{"compound": "F on O's site in a stack of monoclinic HfO2(010) between TiN(001) electrodes with 3.7 more O per nm²", "system": "2.0 Å from the outermost electrode layer at interface 1, site with 2 Hf + 1 Ti nearest neighbours, areal density 9.4×10¹³ cm⁻²", "method": "r2SCAN meta-GGA", "remark": "one site in one model", "change in the electrode's Bader electron count caused by the defect": 0.42, "shortest bond distance from the F atom, to a neighboring Hf [angstrom]": 2.2, "Bader charge of the F atom [e]": -0.83}